DFT results

Q: What does DFT-r2SCAN give for Ca2Au3ZnSi4 (P-4m2, tetragonal)?
A: The interband ε2 (0.5 eV) is 72, the interband ε2 (0.75 eV) is 40, the interband ε2 (1 eV) is 21, the interband ε2 (1.25 eV) is 14, the interband ε2 (1.5 eV) is 13 and the interband ε2 (2 eV) is 12.

Task: estimate the r2SCAN+U result for BaMn2V2O8 (I41/acd, tetragonal).
Answer: electron density of states mass 14 m_e, effective density of conduction states at 300 K 1.3e+21 per cm³, distance to the next conduction band of its spin 0.00 eV, hole mass 11 m_e, hole density of states mass 9.4 m_e and effective density of valence states at 300 K 7.3e+20 per cm³